Rh(c-CCHCHCHCH)(CH₂CHCHCH₂)* → Rh(CH₂CHCHCH₂)* + c-CCHCHCHCH* on Rh(211); harmonic transition-state theory on rev-vdW-DF2 (remark: this method missed its lab check on barriers; no saddle, and the path may rise further); log10 of the forward rate constant in s⁻¹ at 200 °C 7.2; log10 of the forward rate constant in s⁻¹ at 300 °C 8.2; log10 of the forward rate constant in s⁻¹ at 400 °C 8.9; log10(k_rev/s⁻¹) at 300 °C, per site at unit coverages 6.9
OH-terminated α-cristobalite SiO₂(101), 4.9 single SiOH/nm², reaction O-SiH2(NEt2)* + O → O-SiH(NEt2)* + OH (hydrogen abstraction by a radical; following O-H* + SiH2(NEt2)2 → O-SiH2(NEt2)* + HNEt2; the grafted Si is bonded to one O of the surface), in-plane supercell area 1.63 nm²; HSE06-D3(BJ)//r2SCAN+rVV10 (remark: not checked against measurements; the path was followed in a higher electronic state); energy change from separated reactants to products still adsorbed on the surface -6.40 eV; energy of desorption of the gaseous product 5.93 eV
gaseous BH(OH2), name: aquahydridoboron; binary-encounter-Bethe (BEB) theory on Hartree-Fock orbitals with an ωB97M-V threshold (remark: not checked against measurements; a structure keeps a stray imaginary mode); electron-impact ionisation rate coefficient for Maxwellian electrons at kT = 2 eV 9.7e-16 m³/s; electron-impact ionisation rate coefficient for Maxwellian electrons at kT = 3 eV 4.3e-15 m³/s; electron-impact ionisation rate coefficient for Maxwellian electrons at kT = 5 eV 1.7e-14 m³/s; electron-impact ionisation rate coefficient for Maxwellian electrons at kT = 10 eV 5.7e-14 m³/s
Zr₅Ge₃ [P6₃/mcm], cell and coordinates from the r²SCAN meta-GGA; HSE06; average Fermi velocity 4.71 ×10⁵ m/s
reaction Mo(N(CH3)2)4* → Mo(N(CH3)2)3* + N(CH3)2* on Mo(110) precovered with 9.1 NH per nm², slab cell with a surface area of 1.75 nm²; RPBE//rev-vdW-DF2 (remark: the layer rearranges into a higher form than its reference, and a lower one may exist; the barrier may be too high, as the path starts above the reactants' lowest state; the reactant is unbound in this method, so this means little); transition-state energy relative to the adsorbed reactant 0.85 eV
wurtzite GaN with Zn on 12.5% of the cation sites and W on 4.17% of the cation sites, stress-free, one quasi-random Ga40Zn6W2N48 cell; PBEsol (remark: the same calculation in r2SCAN+rVV10 missed its lab check); ε_xx^∞ (x ⊥ c) 6.47; high-frequency dielectric constant parallel to the c axis 6.81
O vacancy at the 180° domain wall on (100) in polar orthorhombic (Pca2₁) Hf₀.₅Zr₀.₅O₂, with the tetragonal pattern reversed and the polar layers in register, cations ordered in planes that alternate along c, charge 0, defect at (0.25, 0.25, 0.25) of the non-polar parent's cell, 4-fold O site, one defect per 51 Å² of wall; r2SCAN+rVV10 (remark: not checked against measurements); E_bind (defect–wall, positive when attractive) 0.095 eV; magnitude of the energy change of the defect from one domain to the other 0.028 eV
amorphous In-Zn oxide (In:Zn = 1:2), Zn atom (bonded to 4 O at 1.92 to 2.02 Å), defect-free, quenched sample 1; r2SCAN (remark: such values missed their lab check; a learned potential made the glass); zinc-67 quadrupolar coupling C_Q 29.5 MHz; η_Q 0.18